Q: What does r2SCAN give for H diffusion along the Σ3 (111)[1-10] symmetric tilt grain boundary in fcc Rh (remark: this method missed its lab check)?
A: The interstitial H migration energy along [11̄0] is 0.36 eV and the interstitial H migration energy along [112̄] is 0.36 eV.

Task: estimate the PBEsol result for H diffusion along the Σ11 (113)[11̄0] symmetric tilt grain boundary in fcc Al (remark: the same calculation in r2SCAN missed its lab check).
Answer: interstitial H migration energy along [11̄0] 0.08 eV and interstitial H migration energy along [332̄] 0.22 eV

Q: What does r2SCAN give for diffusion of H along the coincidence interface between Rh(111) and Ti-terminated TiN(111) (commensurate 16:13 interface supercell, rotated 13.9°, TiN strained -0.4%/-0.4%) (remark: this method missed its lab check; an idealized interface)?
A: The interstitial H migration energy along [1̄01] is 0.51 eV and the interstitial H migration energy along [12̄1] is 0.51 eV.

Q: What does RPBE give for H grain-boundary diffusion in fcc Ag along the Σ5 (310)[001] symmetric tilt boundary (remark: the same calculation in r2SCAN missed its lab check)?
A: The interstitial H migration energy along [001] is 0.09 eV and the interstitial H migration energy along [13̄0] is 0.17 eV.

Task: estimate the RPBE result for H transport along the (101̄1)/[12̄10] symmetric tilt grain boundary in hexagonal close-packed Ru (remark: the same calculation in r2SCAN missed its lab check).
Answer: interstitial H migration energy along [12̄10] 0.35 eV and interstitial H migration energy along [101̄2̄] 0.64 eV